Calculated properties

Within transition-state theory on rev-vdW-DF2//r²SCAN+rVV10, 1-hexene adsorbed on Cu (111), bare (0.88 nm² slab cell, gas phase at 10 Pa) (remark: this method missed its lab check on desorption) is found to have a log10 θeq of the intact molecule at 250 °C, neglecting reactions of -7.4.